Calculated properties

B1 sodium bromide; PBE; ε∞ (isotropic average) 2.834; isotropically averaged refractive index n(λ → ∞) 1.684; birefringence Δn (ne − no) 0.000 [measured: electronic permittivity 2.62 (NaCl structure, square of refractive index), refractive index 1.641 (NaCl type, at 589 nm, 291 K)]
Co2HfWO8 (Amm2); HSE06 (remark: not the ground state); largest on-site spin moment 2.928 μB
Hf₂Pb₃C₃Sn₂ (R3m); SevenNet-l3i5 (machine-learned potential) (remark: without LO-TO splitting); highest optical phonon frequency at Γ 617 cm⁻¹
PbBrI (F-43m), at 4 GPa; PBE0; calculated min. direct gap 4.145 eV